First-principles data

* gallium ruthenium oxide (GaRuO3) (P-1, No. 2): r²SCAN formation energy -1.44 eV atom⁻¹
* Ba3(BO3)2 (R-3c, No. 167): r²SCAN formation energy -3.02 eV atom⁻¹
* NbSbO5 (P21/c), no spin: r²SCAN+rVV10 density 6.02 g/cm^3, cohesive energy of the solid 5.61 eV atom⁻¹
* molybdenum telluride (Mo4Te3) (P21/m, No. 11): r²SCAN+rVV10 mean atomic volume 24.9 Å^3/atom